[HSE06 ΔSCF on r2SCAN+rVV10 geometries] bare, unpassivated (110) GaAs, surface As atom (bonded to 3 Ga, and to Zr of the adsorbate; 0.2 Å below the adsorbate-free surface's top heavy atom) beside intact adsorbed Zr(NMe2)4, adsorption density 0.74 nm⁻² (remark: its lab check passed, but had no case like this; its calibration, in a metal, may not carry over): BE(As 3d5/2) relative to E_vac of the surface prior to adsorption (single-line experimental calibration) = 45.35 eV
[r2SCAN ΔSCF on r2SCAN+rVV10 geometries] bare AlN(10-10), As atom (bonded to 3 H, and to Al of the surface) of intact adsorbed AsH3, coverage 1.08 per nm² (remark: its lab check passed, but had no case like this; its calibration, in a metal, may not carry over; at best metastable, as a reacted form is lower): BE(As 3d5/2) relative to E_vac of the surface prior to adsorption (single-line experimental calibration) = 48.48 eV